DFT results

formula, symmetry, system, theory, mean density of states in a window of roughly ±0.2 eV centred on E_F [states/eV per atom]
orthorhombic intermetallic V3Ir5, "Amm2, #38", -, MS-PBEl, 0.733
orthorhombic intermetallic V5Mg, "Cmmm, #65", lattice parameters set to V5Al values, r2SCAN+D3(BJ)-ATM, 1.008